DFT results

Formula & Symmetry & Method & max. atomic spin moment m$_{s}$ [μB] \\
\hline
Hf$_{2}$TcFe$_{3}$ & P6$_{3}$/mmc & GGA-PBE & 1.660 \\
hexagonal Gd2O3 & P-3m1 & HSE03 & 6.844 \\